Simulation summary

Calculations on ScPtGa4 (Cmcm, no. 63) with DFT (r2SCAN) yield a Drude plasma frequency of 4.45 eV, an RMS Fermi velocity of 7.07 ×10⁵ m/s, a ρ0λ product of 18.5 ×10⁻¹⁶ Ω m², a minimum plasma frequency of 3.50 eV, a largest principal plasma frequency of 5.52 eV and a product of bulk resistivity and mean free path (ρ0λ) along the optimal axis of 12.2 ×10⁻¹⁶ Ω m².
Calculations on BaAlGe3 (Fmm2, no. 42) with DFT (r2SCAN) yield a Drude plasma frequency of 5.72 eV, an RMS Fermi velocity of 9.81 ×10⁵ m/s, a ρ0λ product of 16.2 ×10⁻¹⁶ Ω m², a minimum plasma frequency of 1.65 eV, a largest principal plasma frequency of 6.93 eV and a product of bulk resistivity and mean free path (ρ0λ) along the optimal axis of 11.2 ×10⁻¹⁶ Ω m².
With DFT (r2SCAN), we obtain for U3Co3Sb4 (I-43d, no. 220) a Drude plasma frequency of 0.38 eV, an RMS Fermi velocity of 0.73 ×10⁵ m/s, a ρ0λ product of 276 ×10⁻¹⁶ Ω m² and a current spin polarization of 100 %.
Calculations on Ca2Pd3Ge (R-3m, no. 166) with DFT (r2SCAN) yield a Drude plasma frequency of 4.20 eV, an RMS Fermi velocity of 6.84 ×10⁵ m/s, a ρ0λ product of 20.5 ×10⁻¹⁶ Ω m², a minimum plasma frequency of 3.48 eV, a largest principal plasma frequency of 5.37 eV and a product of bulk resistivity and mean free path (ρ0λ) along the optimal axis of 13.6 ×10⁻¹⁶ Ω m².